[ωB97M(2)//PBE0-D3(BJ)] gas-phase reaction PH2F → PH2 + F: bond dissociation enthalpy at 298 K = 462.4 kJ/mol